DFT results

- LaMg6Ag4 (10-11) (P-6m2): r2SCAN surface energy per unit area 0.95 J m-2
- Cu2ZnGeTe3S (100) (Cm): r2SCAN+rVV10 surface energy per unit area 0.52 J m-2
- Pd3P (121) (Pnma): r2SCAN (remark: perhaps lowered by a distortion) surface energy per unit area 1.30 J m-2
- As4Se3 (010) (Pnma): r2SCAN+rVV10 surface energy per unit area 0.16 J m-2
- beta-Zr (100) (Im-3m): r2SCAN surface energy per unit area 1.50 J m-2; vs expt.: Zr (α (hcp), P63/mmc): mean surface energy 1.9 J/m²
- Hf2Mo2C3 (001) (C2/m): r2SCAN surface energy per unit area 2.38 J m-2
- MgBe2N2 (0001) (P-3m1): r2SCAN surface energy per unit area 1.46 J m-2
- Pb18TiSnO22 (001) (I4): r2SCAN+rVV10 surface energy per unit area 0.37 J m-2
- LiCu15Cd8Si8Se24S8 (011) (P1): r2SCAN surface energy per unit area 0.45 J m-2
- příbramite (CuSbSe2) (Pnma), (001) surface: r2SCAN+rVV10 surface energy per unit area 0.30 J m-2
- CsAsSe2 (011) (P21/c): r2SCAN+rVV10 surface energy per unit area 0.27 J m-2
- Fe15GaGe4 (103) (P4/mmm): r2SCAN surface energy per unit area 2.19 J m-2
- Nd2ScSi2 (211) (P4/mbm): r2SCAN surface energy per unit area 1.26 J m-2
- CuScS2 (Pnma), (011) surface: r2SCAN surface energy per unit area 0.57 J m-2
- Sc2NiIr5B2 (100) (P4/mbm), no spin: r2SCAN surface energy per unit area 2.51 J m-2
- Sr2Pt3In4 (11-21) (P-62m): r2SCAN surface energy per unit area 0.86 J m-2